{"compound": "Ti2Sn3", "space_group": "Cmce", "system": "r2SCAN structure, axes a < c < b", "method": "r2SCAN + spin-orbit coupling + Boltzmann transport with a constant mean free path", "remark": "not checked against measurements", "[ρ(B) − ρ(0)]/ρ(0) (orbital, B ⊥ J, mean of three axes, Bλ = 100 T nm) [%]": 3.1, "[ρ(B) − ρ(0)]/ρ(0) (orbital, B ⊥ J, mean of three axes, Bλ = 1000 T nm) [%]": 82, "longitudinal orbital magnetoresistance Δρ/ρ at Bℓ = 100 T nm, averaged over three axes [%]": 1.6, "longitudinal orbital magnetoresistance Δρ/ρ at Bℓ = 1000 T nm, averaged over three axes [%]": 29}
{"compound": "hexagonal La5RuPb3", "space_group": "P6_3/mcm", "system": "r2SCAN structure", "method": "LAK + Boltzmann transport with a constant mean free path", "remark": "not checked against measurements", "[ρ(B) − ρ(0)]/ρ(0) (orbital, B ⊥ J, mean of three axes, Bλ = 100 T nm) [%]": 4.3, "[ρ(B) − ρ(0)]/ρ(0) (orbital, B ⊥ J, mean of three axes, Bλ = 1000 T nm) [%]": 110, "longitudinal orbital magnetoresistance Δρ/ρ at Bℓ = 100 T nm, averaged over three axes [%]": 2.4, "longitudinal orbital magnetoresistance Δρ/ρ at Bℓ = 1000 T nm, averaged over three axes [%]": 40}
{"compound": "orthorhombic HfVP", "space_group": "Pnma", "system": "r2SCAN structure, axes b < a < c", "method": "HSE06 + Boltzmann transport with a constant mean free path", "remark": "not checked against measurements", "[ρ(B) − ρ(0)]/ρ(0) (orbital, B ⊥ J, mean of three axes, Bλ = 100 T nm) [%]": 4.1, "[ρ(B) − ρ(0)]/ρ(0) (orbital, B ⊥ J, mean of three axes, Bλ = 1000 T nm) [%]": 120, "longitudinal orbital magnetoresistance Δρ/ρ at Bℓ = 100 T nm, averaged over three axes [%]": 1.6, "longitudinal orbital magnetoresistance Δρ/ρ at Bℓ = 1000 T nm, averaged over three axes [%]": 31}
{"compound": "monoclinic Ca2Pd2In", "space_group": "C2/c", "system": "r2SCAN structure, axes b < c < a", "method": "HSE06 + Boltzmann transport with a constant mean free path", "remark": "not checked against measurements", "[ρ(B) − ρ(0)]/ρ(0) (orbital, B ⊥ J, mean of three axes, Bλ = 100 T nm) [%]": 3.3, "[ρ(B) − ρ(0)]/ρ(0) (orbital, B ⊥ J, mean of three axes, Bλ = 1000 T nm) [%]": 58, "longitudinal orbital magnetoresistance Δρ/ρ at Bℓ = 100 T nm, averaged over three axes [%]": 2.0, "longitudinal orbital magnetoresistance Δρ/ρ at Bℓ = 1000 T nm, averaged over three axes [%]": 33}
{"compound": "rock-salt yttrium monoarsenide", "space_group": "Fm-3m", "system": "r2SCAN structure", "method": "r2SCAN + Boltzmann transport with a constant mean free path", "remark": "not checked against measurements", "[ρ(B) − ρ(0)]/ρ(0) (orbital, B ⊥ J, mean of three axes, Bλ = 100 T nm) [%]": 2.5, "[ρ(B) − ρ(0)]/ρ(0) (orbital, B ⊥ J, mean of three axes, Bλ = 1000 T nm) [%]": 130, "longitudinal orbital magnetoresistance Δρ/ρ at Bℓ = 100 T nm, averaged over three axes [%]": 0.20, "longitudinal orbital magnetoresistance Δρ/ρ at Bℓ = 1000 T nm, averaged over three axes [%]": 1.9}
{"compound": "rhombohedral Y4Rh9Si5", "space_group": "R-3m", "system": "r2SCAN structure", "method": "PBEsol + Boltzmann transport with a constant mean free path", "remark": "not checked against measurements", "[ρ(B) − ρ(0)]/ρ(0) (orbital, B ⊥ J, mean of three axes, Bλ = 100 T nm) [%]": 4.2, "[ρ(B) − ρ(0)]/ρ(0) (orbital, B ⊥ J, mean of three axes, Bλ = 1000 T nm) [%]": 78, "longitudinal orbital magnetoresistance Δρ/ρ at Bℓ = 100 T nm, averaged over three axes [%]": 1.8, "longitudinal orbital magnetoresistance Δρ/ρ at Bℓ = 1000 T nm, averaged over three axes [%]": 33}
{"compound": "tetragonal V3B2", "space_group": "P4/mbm", "system": "r2SCAN structure", "method": "r2SCAN + Boltzmann transport with a constant mean free path", "remark": "not checked against measurements", "[ρ(B) − ρ(0)]/ρ(0) (orbital, B ⊥ J, mean of three axes, Bλ = 100 T nm) [%]": 1.4, "[ρ(B) − ρ(0)]/ρ(0) (orbital, B ⊥ J, mean of three axes, Bλ = 1000 T nm) [%]": 31, "longitudinal orbital magnetoresistance Δρ/ρ at Bℓ = 100 T nm, averaged over three axes [%]": 0.40, "longitudinal orbital magnetoresistance Δρ/ρ at Bℓ = 1000 T nm, averaged over three axes [%]": 6.0}
{"compound": "tetragonal Ti2Ag", "space_group": "I4/mmm", "system": "r2SCAN structure", "method": "PBEsol + Boltzmann transport with a constant mean free path", "remark": "not checked against measurements", "[ρ(B) − ρ(0)]/ρ(0) (orbital, B ⊥ J, mean of three axes, Bλ = 100 T nm) [%]": 0.35, "[ρ(B) − ρ(0)]/ρ(0) (orbital, B ⊥ J, mean of three axes, Bλ = 1000 T nm) [%]": 17, "longitudinal orbital magnetoresistance Δρ/ρ at Bℓ = 100 T nm, averaged over three axes [%]": 0.24, "longitudinal orbital magnetoresistance Δρ/ρ at Bℓ = 1000 T nm, averaged over three axes [%]": 12}